Computed values

According to r2SCAN+rVV10, a single W adatom on θ-TaN(0001), with a full layer of NH in the places of the next N (unreacted with the surface) (remark: this method missed its lab check; rests on an intact structure that is metastable against reacting with the surface; the program warned about an electronic state; the slab's magnetism may be an artefact; an idealized termination) has a binding energy against the free atom (positive if bound) of 4.36 eV.
At the r2SCAN+rVV10 level, the etch step (*Si)2(*SiH)SiH + HCl(g) → (*Si)(*SiH)SiHCl + *SiH (HCl breaking the Si-Si back bond; biaxially strained by +2%) on Si(100)-(2×1), with one H on each dimer atom (1.23 nm² cell) (remark: not checked against measurements) shows an adsorption energy before reaction (negative if bound) of -0.20 eV and a reaction energy (from the separated reactants to the product) of -0.32 eV.
According to RPBE//PBE0-D3(BJ), the gas-phase reaction Al(CH3)Br2 → Al(CH3)Br + Br (remark: not checked against measurements) has a reaction enthalpy at 298 K of 382.8 kJ/mol.
According to RPBE//rev-vdW-DF2, CHOH adsorbed on Si-terminated tetragonal MoSi2(112) (remark: the same calculation in rev-vdW-DF2 missed its lab check; the surface itself rearranges) has a formation energy (against CH4(g), H2O(g) and H2(g)) of 1.97 eV.
At the scalar-relativistic CCSD(T) level, a single gas-phase pair of neutral Be and W atoms (lowest electronic state found, classical scattering by the repulsive part of the potential, by centre-of-mass energy) (remark: not checked against measurements) shows a momentum-transfer cross section (at 100 eV) of 2.35 Å², a momentum-transfer cross section (at 300 eV) of 1.33 Å², a momentum-transfer cross section (at 1000 eV) of 0.620 Å² and a momentum-transfer cross section (at 3000 eV) of 0.274 Å².
According to r2SCAN+rVV10, the TiN/Al0.67Sc0.33N/TiN stack in short circuit ((0001)-oriented wurtzite film, Ti-terminated (111) electrodes) (6 cation planes thick, ordered alloy with zigzag chains of the rarer cation, rock-salt TiN strained to fit the film, abrupt single-domain model) (remark: not checked against measurements) has a mean out-of-plane polar cation-anion offset in the bulk of 0.50 Å.
At the r2SCAN on r2SCAN+rVV10 geometries level, the reaction B-O + H2 → B-H + H-O of one molecule with one B-O bond in borophosphosilicate glass (BPSG) with 3 B and 2 P atoms per 14 Si atoms (Si28B6P4O75 cell) (at one 1.35 Å bond picked as typical, with the attacked B bonded to 3 O, and the leaving O to 1 B and 1 Si at an angle of 142° to the bond) (remark: barely checked against measurements; the glass is a bond-switching model; probably about 0.2 eV too low, to judge by coupled cluster on molecules) shows a transition-state energy (relative to the free gas and the empty glass) of 2.15 eV and an activation barrier (from the molecule's lowest state beside the bond) of 2.16 eV.
At the PBEsol ΔSCF on r2SCAN+rVV10 geometries level, a C atom (in C10H9Ru; bonded to H and 2 C, and to 2 Ru of the surface) of reacted RuCp2 (split into C10H9Ru (on Al and Ru) and H (on Ru)) on clean (110)-oriented RuAl surface (coverage 1.00 per nm²) (remark: its lab check passed, but had no case like this; other products may be lower) shows a core-level C 1s binding energy (from the Fermi level, calibrated to one measured line) of 284.83 eV.
According to rev-vdW-DF2, *SiIN(CH3)2 → *SiN(CH3)2 + *I on Mo3Si(110) (Si-terminated) has a Si-I distance in the transition state (breaking bond) of 3.22 Å, a magnitude of the transition state's imaginary frequency (rigid slab) of 91 cm-1, a net Bader charge on the adsorbate in the transition state of -0.28 e and a zero-point correction to the forward barrier of -0.04 eV.
At the r2SCAN with HSE06 band edges level, the point defect C_O in wurtzite zinc monoxide (remark: an unsure finite-size correction; the host's gap may be too narrow) shows a transition level above valence band (+4/+3) of 0.42 eV, a transition level below conduction band (+4/+3) of 2.12 eV, a transition level above valence band (+3/+1) of 1.13 eV and a transition level below conduction band (+3/+1) of 1.41 eV.
At the DD-PBE0 + transition-state theory with r2SCAN prefactors level, H_i in a-In-Ga-Zn-O (In:Ga:Zn = 1:4:1) (174-atom sample no. 8) (remark: a learned potential made the glass; the activation energy is too high, to judge by measurements) shows a log10 of the defect's diffusivity in cm²/s (charge +1, at 100 °C) of -20.5, a log10 of the defect's diffusivity in cm²/s (charge +1, at 200 °C) of -16.3, a log10 of the defect's diffusivity in cm²/s (charge +1, at 300 °C) of -13.5 and a log10 of the defect's diffusivity in cm²/s (charge +1, at 400 °C) of -11.5.
According to ωB97M-V//ωB97X-D3(BJ), the gas-phase ion-pair formation e⁻ + MeOH → CH2OH⁺ + H⁻ + e⁻ (parent molecule: methanol) (remark: not checked against measurements) has a thermochemical threshold energy at 0 K of 10.76 eV.
According to PBEsol + defect scattering theory, W on Ni's site in NiSi2 [Fm-3m] (remark: not checked against measurements; the real crystal may never be dilute in its defects) has a residual resistivity in the dilute limit of 22.4 μΩ cm per at.%.
At the RPBE//rev-vdW-DF2 level, N2* dissociation to 2 N* on NH/Rh(111) at a coverage of 4.0 NH/nm² (1.01 nm² cell) (remark: not checked against measurements) shows a reaction energy (each species adsorbed separately) of 0.18 eV.
According to transition-state theory on r2SCAN-D4//PBE0-D3(BJ), the gas-phase reaction InMe2(OiPr) → InMe2(OH) + propene (remark: not checked against measurements) has a log10 of the high-pressure rate constant in s⁻¹ (200 °C) of -12.6, a log10 of the high-pressure rate constant in s⁻¹ (300 °C) of -8.0 and a log10 of the high-pressure rate constant in s⁻¹ (400 °C) of -4.7.
At the B3LYP-D4/C-PCM level, the second transition state in the aqueous cleavage of the Si-O bond of Si(CH2NH2)(OH)2-OSiH3 (a cluster model of a low-k film or a silane's monolayer) by HF (3 further explicit waters, etchant at 1 mol/L, associative path; at this point: Si-O breaks) shows a Si-O distance (bond to the leaving group) of 2.386 Å and a magnitude of the imaginary frequency of 135 cm-1.